Simulation summary

Task: estimate the r²SCAN result for the Ir interstitial in α-quartz SiO₂ (space group P3₂21, no. 154) (charge +3) (remark: such values missed their lab check).
Answer: initial-state O 1s binding-energy shift from the perfect crystal (mean over 2 atoms 2.0 Å from the defect's centre) 4.79 eV, initial-state O 1s binding-energy shift from the perfect crystal (mean over 2 atoms 2.1 Å from the defect's centre) 4.66 eV, initial-state O 1s binding-energy shift from the perfect crystal (mean over 2 atoms 2.2 Å from the defect's centre) 4.36 eV, initial-state O 1s binding-energy shift from the perfect crystal (mean over 2 atoms 3.5 Å from the defect's centre) 2.71 eV and initial-state O 1s binding-energy shift from the perfect crystal (one atom 3.7 Å from the defect's centre) 2.38 eV

Task: estimate the DD-PBE0 on HSE06 geometries result for a defect pair of a Zr-for-Hf substitution and a Lu-for-Hf substitution in monoclinic HfO₂ (space group P2₁/c, no. 14) (charge +1, spin 1, about C1 symmetry).
Answer: net spin on all the Hf atoms -0.05 electrons, net spin on all the Lu atoms 0.01 electrons, net spin on all the O atoms 2.06 electrons and net spin on all the Zr atoms -0.02 electrons